BaW2O6 (space group No. 12) by r²SCAN => lattice constant a 5.107 Å, lattice constant b 8.901 Å, lattice constant c 6.049 Å, density 7.287 g/cm³, mean distance to the nearest neighbour 1.996 Å, β of the conventional cell 95.05 °
Mo3SnS7Te (space group P3m1), Sc substituting for Mo (site 1 of 3), 1 in 9 by N12 => density of states within about 0.4 eV of the Fermi level 0.191 states/eV per atom
Pd7B3 (space group No. 186), C_B, substitution level 1/12 by vdW-DF2 (remark: doubtful: this method may have relaxed the cell to another structure than the given one) => density of states within about 0.4 eV of the Fermi level 0.376 states/eV per atom
Pt2Au3(10-11) (space group No. 166), 4.9 Å thick layer by PBEsol => surface energy 1.50 J/m2
Y4Ga2O(100) (space group No. 139), 4.5 Å thick layer by PBEsol (remark: doubtful: the cells may differ in a second way, such as a distortion that only some of them made, so their differences needn't come from the stated change) => surface energy 1.10 J/m2
Ir2Cu3Al3(11-20) (space group No. 156), 8.3 Å thick layer by HSE06 => work function 4.61 eV
Pb2CdSe3 (space group No. 164) by PET-OMat-S (machine-learned potential) => volume 27.8 Å³/atom
CaLaCo4P4(101) (space group No. 123), 14.2 Å thick layer by PBEsol => net moment 0.10 μB/atom
α-ZrNCl, two-dimensional crystal, N = 3 layers by LDA => hole mass (harmonic mean over directions) 0.450 m_e
Fe2Co3 (space group No. 166) by r²SCAN => net moment 2.27 μB/atom
Fe3Co4NiB4 (space group Cm) by r²SCAN => density of states within about 0.4 eV of the Fermi level 0.540 states/eV per atom, spin polarisation near the Fermi level -54.83 %, largest spin moment on one atom 2.679 μB
V2ZnN(11-20) (space group No. 166), 4.3 Å thick layer by SG4 => density of states within about 0.2 eV of the Fermi level 0.712 states/eV per atom
IrFe3Ru5 (space group No. 44) by r²SCAN => net moment 0.83 μB/atom
TlInAl2Po4 (space group No. 97) by HSE06 => energy of formation -0.35 eV/atom
FeCo5Ga2 (space group No. 139), neutral v_Fe, supercell size: 32 atoms by r²SCAN => density of states within about 0.4 eV of the Fermi level 0.624 states/eV per atom, spin polarisation near the Fermi level -46.87 %, net spin moment of the cell 38.11 μB, largest spin moment on one atom 3.046 μB
ordered Sc5Ag4Sn0.5Si0.5 (space group No. 139) by PBEsol => energy of formation -0.36 eV/atom
SrAg2Zn (space group No. 160) by HSE06 (remark: doubtful: it includes the strain energy of another functional's geometry) => energy of formation -0.17 eV/atom
Nb3Ru5B2 (space group P4/mbm), neutral Nb-on-Ru antisite (4-fold site), 40-atom cell by r²SCAN => density of states within about 0.4 eV of the Fermi level 0.334 states/eV per atom
HfCoSi (space group I4/mmm), (100) surface, 9.2 Å film by HISS => calculated band gap 0.00 eV
Y2CoNiO6 (space group No. 148), neutral Co_Y, supercell size: 40 atoms by r²SCAN+rVV10 => calculated widest gap near the Fermi level 0.323 eV, calculated gap between filled and empty levels 0.000 eV
BaCoSe2O8 (space group No. 12) by WC (remark: doubtful: it includes the strain energy of another functional's geometry) => energy of formation -1.17 eV/atom
AgCu5 (space group No. 38) by HSE06 (remark: doubtful: it includes the strain energy of another functional's geometry) => energy of formation 0.07 eV/atom
Ir3RhAl6 (space group No. 156), neutral Rh_Al (site 5 of 6), supercell size: 30 atoms by TPSS => density of states within about 0.4 eV of the Fermi level 0.483 states/eV per atom
Mn4Ir2Co4CuAuAl4 (space group No. 121) by r²SCAN => density of states within about 0.4 eV of the Fermi level 0.307 states/eV per atom, spin polarisation near the Fermi level 39.95 %, largest spin moment on one atom 3.589 μB, energy of mixing from Mn2IrCo2CuAl2 and Mn2IrCo2AuAl2 in the P-4m2 structure 2.333 meV/atom